Simulation summary

## C15H17AgN2O2S [P-1]
r2SCAN+rVV10 results
electron density of states mass: 6.7 m_e
effective density of conduction states at 300 K: 4.4e+20 per cm³
distance to the next conduction band: 0.10 eV
hole mass: 5.4 m_e
hole density of states mass: 5.1 m_e
effective density of valence states at 300 K: 2.9e+20 per cm³

## AgAuSe [Cc]
r2SCAN+rVV10 results
electron density of states mass: 0.40 m_e
effective density of conduction states at 300 K: 6.4e+18 per cm³
distance to the next conduction band: 0.92 eV
hole mass: 0.96 m_e
hole density of states mass: 2.9 m_e
effective density of valence states at 300 K: 1.3e+20 per cm³

## Rb2CaCd2S4 [C2/m]
r2SCAN+rVV10 results
electron density of states mass: 0.30 m_e
effective density of conduction states at 300 K: 4.2e+18 per cm³
distance to the next conduction band: 1.18 eV
hole mass: 1.1 m_e
hole density of states mass: 2.3 m_e
effective density of valence states at 300 K: 8.9e+19 per cm³

## monoclinic LaTaO4
r2SCAN results
electron density of states mass: 2.1 m_e
effective density of conduction states at 300 K: 7.9e+19 per cm³
distance to the next conduction band: 0.00 eV
hole mass: 3.5 m_e
hole density of states mass: 4.7 m_e
effective density of valence states at 300 K: 2.6e+20 per cm³

## SrGa2Si2O8 [P21/c]
r2SCAN results
electron density of states mass: 0.46 m_e
effective density of conduction states at 300 K: 7.8e+18 per cm³
distance to the next conduction band: 1.66 eV
hole mass: 11 m_e
hole density of states mass: 13 m_e
effective density of valence states at 300 K: 1.2e+21 per cm³

## KZnSb [P-6m2]
r2SCAN+rVV10 results
electron density of states mass: 1.4 m_e
effective density of conduction states at 300 K: 4.2e+19 per cm³
distance to the next conduction band: 1.07 eV
hole mass: 0.35 m_e
hole density of states mass: 0.98 m_e
effective density of valence states at 300 K: 2.4e+19 per cm³

## RaHAt [P4/nmm]
r2SCAN+rVV10 results
electron density of states mass: 0.48 m_e
effective density of conduction states at 300 K: 8.3e+18 per cm³
distance to the next conduction band: 0.33 eV
hole mass: 0.70 m_e
hole density of states mass: 0.70 m_e
effective density of valence states at 300 K: 1.5e+19 per cm³

## SbF3 [Imm2]
r2SCAN+rVV10 results
electron density of states mass: 2.0 m_e
effective density of conduction states at 300 K: 7.2e+19 per cm³
distance to the next conduction band: 1.41 eV
hole mass: 3.8 m_e
hole density of states mass: 5.4 m_e
effective density of valence states at 300 K: 3.2e+20 per cm³

## KTlZn2Cl8 [C2/m]
r2SCAN+rVV10 results
electron density of states mass: 1.3 m_e
effective density of conduction states at 300 K: 3.8e+19 per cm³
distance to the next conduction band: 3.32 eV
hole mass: 7.2 m_e
hole density of states mass: 6.3 m_e
effective density of valence states at 300 K: 3.9e+20 per cm³

## CsBrCl [I4/mmm]
r2SCAN+rVV10 results
electron density of states mass: 3.2 m_e
effective density of conduction states at 300 K: 1.4e+20 per cm³
distance to the next conduction band: 2.31 eV
hole mass: 1.4 m_e
hole density of states mass: 5.3 m_e
effective density of valence states at 300 K: 3.1e+20 per cm³

## PdP2 [C2/c]
r2SCAN results
electron density of states mass: 0.54 m_e
effective density of conduction states at 300 K: 9.9e+18 per cm³
distance to the next conduction band: 0.76 eV
hole mass: 0.71 m_e
hole density of states mass: 2.5 m_e
effective density of valence states at 300 K: 9.8e+19 per cm³

## KRaCl3 [R-3]
r2SCAN+rVV10 results
electron density of states mass: 0.47 m_e
effective density of conduction states at 300 K: 8.2e+18 per cm³
distance to the next conduction band: 1.38 eV
hole mass: 12 m_e
hole density of states mass: 21 m_e
effective density of valence states at 300 K: 2.5e+21 per cm³

## Mg2ScPaS6 [R3]
r2SCAN results
electron density of states mass: 30 m_e
effective density of conduction states at 300 K: 4.2e+21 per cm³
distance to the next conduction band: 0.10 eV
hole mass: 2.4 m_e
hole density of states mass: 7.0 m_e
effective density of valence states at 300 K: 4.6e+20 per cm³

## Ac2InSbO7 [Imma]
r2SCAN results
electron density of states mass: 0.32 m_e
effective density of conduction states at 300 K: 4.6e+18 per cm³
distance to the next conduction band: 2.44 eV
hole mass: 1.3 m_e
hole density of states mass: 1.4 m_e
effective density of valence states at 300 K: 4.2e+19 per cm³

## RbUO3I [P21/m]
r2SCAN+rVV10 results
electron density of states mass: 19 m_e
effective density of conduction states at 300 K: 2.1e+21 per cm³
distance to the next conduction band: 0.01 eV
hole mass: 1.9 m_e
hole density of states mass: 2.4 m_e
effective density of valence states at 300 K: 9.6e+19 per cm³

## Ca4Si2O7F2 [P21/c]
r2SCAN results
electron density of states mass: 0.54 m_e
effective density of conduction states at 300 K: 9.8e+18 per cm³
distance to the next conduction band: 1.01 eV
hole mass: 7.2 m_e
hole density of states mass: 8.9 m_e
effective density of valence states at 300 K: 6.6e+20 per cm³

## Y2CrVO8 [F222]
r2SCAN+U results
electron density of states mass: 1.9 m_e
effective density of conduction states at 300 K: 6.3e+19 per cm³
distance to the next conduction band of its spin: 1.36 eV
distance to the conduction bottom of the other spin: 0.69 eV
hole mass: 5.9 m_e
hole density of states mass: 5.6 m_e

## Li2SrMnCl6 [R3]
r2SCAN+U results
electron density of states mass: 17 m_e
effective density of conduction states at 300 K: 1.7e+21 per cm³
distance to the next conduction band of its spin: 0.00 eV
distance to the conduction bottom of the other spin: 0.23 eV
hole mass: 11 m_e
hole density of states mass: 9.5 m_e

## Li2PuSn3Se6 [C2/m]
r2SCAN+rVV10 results
electron density of states mass: 5.3 m_e
effective density of conduction states at 300 K: 3e+20 per cm³
distance to the next conduction band of its spin: 0.14 eV
hole mass: 1.1 m_e
hole density of states mass: 1.8 m_e
effective density of valence states at 300 K: 5.9e+19 per cm³

## BaSrGeO4 [P21/m]
r2SCAN results
electron density of states mass: 0.45 m_e
effective density of conduction states at 300 K: 7.5e+18 per cm³
distance to the next conduction band: 1.47 eV
hole mass: 3.4 m_e
hole density of states mass: 6.1 m_e
effective density of valence states at 300 K: 3.8e+20 per cm³

## K2LiTl3Cl6 [C2/m]
r2SCAN+rVV10 results
electron density of states mass: 0.85 m_e
effective density of conduction states at 300 K: 2e+19 per cm³
distance to the next conduction band: 0.47 eV
hole mass: 1.6 m_e
hole density of states mass: 2.4 m_e
effective density of valence states at 300 K: 9.1e+19 per cm³

## C16H9N3O2 [Cc]
r2SCAN+rVV10 results
electron density of states mass: 4.1 m_e
effective density of conduction states at 300 K: 2.1e+20 per cm³
distance to the next conduction band: 0.23 eV
hole mass: 18 m_e
hole density of states mass: 12 m_e
effective density of valence states at 300 K: 9.9e+20 per cm³

## BaAs2S4 [P21/c]
r2SCAN+rVV10 results
electron density of states mass: 1.9 m_e
effective density of conduction states at 300 K: 6.7e+19 per cm³
distance to the next conduction band: 0.00 eV
hole mass: 1.3 m_e
hole density of states mass: 1.3 m_e
effective density of valence states at 300 K: 3.7e+19 per cm³

## C22H28Ag2N4O10S2 [P-1]
r2SCAN+rVV10 results
electron density of states mass: 3.1 m_e
effective density of conduction states at 300 K: 1.4e+20 per cm³
distance to the next conduction band: 0.18 eV
hole mass: 29 m_e
hole density of states mass: 13 m_e
effective density of valence states at 300 K: 1.1e+21 per cm³

## ordered Rb0.5Li0.5FeCl4 [C2/m]
r2SCAN+U+rVV10 results
electron density of states mass: 16 m_e
effective density of conduction states at 300 K: 1.6e+21 per cm³
distance to the next conduction band of its spin: 0.00 eV
hole mass: 4.3 m_e
hole density of states mass: 5.2 m_e
effective density of valence states at 300 K: 3e+20 per cm³

## LiSr2C3H [P4/mbm]
r2SCAN results
electron density of states mass: 1.8 m_e
effective density of conduction states at 300 K: 6.1e+19 per cm³
distance to the next conduction band: 0.00 eV
hole mass: 0.43 m_e
hole density of states mass: 0.53 m_e
effective density of valence states at 300 K: 9.8e+18 per cm³

## CsPt(HF2)F4 [C2]
r2SCAN results
electron density of states mass: 9.2 m_e
effective density of conduction states at 300 K: 7e+20 per cm³
distance to the next conduction band: 0.47 eV
hole mass: 17 m_e
hole density of states mass: 19 m_e
effective density of valence states at 300 K: 2.1e+21 per cm³

## triclinic KGdMo2O8
r2SCAN results
electron density of states mass: 13 m_e
effective density of conduction states at 300 K: 1.2e+21 per cm³
distance to the next conduction band of its spin: 0.01 eV
hole mass: 10 m_e
hole density of states mass: 13 m_e
effective density of valence states at 300 K: 1.1e+21 per cm³

## RbAgRe2O8 [C2/m]
r2SCAN results
electron density of states mass: 5.6 m_e
effective density of conduction states at 300 K: 3.3e+20 per cm³
distance to the next conduction band: 0.28 eV
hole mass: 12 m_e
hole density of states mass: 15 m_e
effective density of valence states at 300 K: 1.5e+21 per cm³

## MnZrV2O6 [P1]
r2SCAN+U results
electron density of states mass: 4.0 m_e
effective density of conduction states at 300 K: 2e+20 per cm³
distance to the next conduction band of its spin: 0.25 eV
distance to the conduction bottom of the other spin: 0.98 eV
hole mass: 6.1 m_e
hole density of states mass: 5.3 m_e

## KHo2CuSe4 [Cmcm]
r2SCAN+rVV10 results
electron density of states mass: 0.95 m_e
effective density of conduction states at 300 K: 2.3e+19 per cm³
distance to the next conduction band: 0.00 eV
hole mass: 0.68 m_e
hole density of states mass: 0.87 m_e
effective density of valence states at 300 K: 2e+19 per cm³

## Nb3SeI3Cl4 [P3m1]
r2SCAN+rVV10 results
electron density of states mass: 7.3 m_e
effective density of conduction states at 300 K: 5e+20 per cm³
distance to the next conduction band: 0.68 eV
hole mass: 8.3 m_e
hole density of states mass: 17 m_e
effective density of valence states at 300 K: 1.8e+21 per cm³